DFT results

PET-MAD-S 1.6 (machine-learned potential) run on Ag2 Ir5 (I4/mmm) finished: lowest optical phonon frequency at Γ (imaginary shown as negative) = 57.70 cm^-1
PBEsol run on ilmenite-type CoVO₃ (R3̄) (remark: doubtful) finished: lowest optical phonon frequency at Γ (imaginary shown as negative) = 169.0 cm^-1
r2SCAN run on Lu2ScInO (P4/mmm), on the lattice of Y2ScInO finished: lowest optical phonon frequency at Γ (imaginary shown as negative) = 98.54 cm^-1
PET-OMat-S (machine-learned potential) run on Ba4 Li1 Zn1 (P4/mmm) finished: lowest optical phonon frequency at Γ (imaginary shown as negative) = 25.49 cm^-1
LDA run on C1 Ge3 Pb1 Si3 (Pmm2), +3.6% biaxial strain in the (100) plane finished: lowest optical phonon frequency at Γ (imaginary shown as negative) = 82.55 cm^-1
PBEsol run on LaAuSn (P63mc), +2% biaxial strain in the (0001) plane finished: lowest optical phonon frequency at Γ (imaginary shown as negative) = 58.44 cm^-1
r2SCAN run on Al4 As1 N1 P2 (Pmm2) finished: lowest optical phonon frequency at Γ (imaginary shown as negative) = 103.6 cm^-1
LDA run on AlTe (P-3m1) finished: lowest optical phonon frequency at Γ (imaginary shown as negative) = 47.93 cm^-1
PBEsol run on H4 Mg1 Rb2 (I4/mmm) finished: lowest optical phonon frequency at Γ (imaginary shown as negative) = 77.77 cm^-1, average high-frequency dielectric constant = 3.413, n_avg (long-wavelength limit, mean over directions) = 1.847, birefringence Δn (n_e − n_o) = -0.047
PET-OMat-S (machine-learned potential) run on Rh1 Ru1 Zr2 (Fm3̄m) finished: lowest optical phonon frequency at Γ (imaginary shown as negative) = 121.5 cm^-1
r2SCAN+D3(BJ) run on O1 Sr1 (P6₃/mmc), started as wurtzite finished: lowest optical phonon frequency at Γ (imaginary shown as negative) = 125.5 cm^-1, average high-frequency dielectric constant = 3.161, n_avg (long-wavelength limit, mean over directions) = 1.778, birefringence Δn (n_e − n_o) = 0.005 [measured: O1 Sr1 (rock-salt, Fm-3m): electronic permittivity = 3.45, refractive index = 1.87 (at 589 nm)]
PET-OMAD-S (machine-learned potential) run on Ca2 Rh3 Sb1 (R3̄m) finished: lowest optical phonon frequency at Γ (imaginary shown as negative) = 82.24 cm^-1